Simulation summary

clean (100) surface of silicon with p(2×2) ordering of buckled dimers, surface Si atom (bonded to 3 Si, and to Ge of the adsorbate; 0.4 Å below the adsorbate-free surface's top heavy atom) beside reacted GeCl4 (split into Cl2Ge (on Si) and 2 × Cl (on Si)), coverage 0.85 per nm² by HSE06 ΔSCF on r²SCAN+rVV10 geometries (remark: its lab check passed, but had no case like this; other products may be lower) → Si 2p3/2 XPS binding energy referred to the vacuum level of the surface before adsorption and calibrated to a single measured peak 104.27 eV, XPS chemical shift of Si 2p3/2 from the substrate component -0.03 eV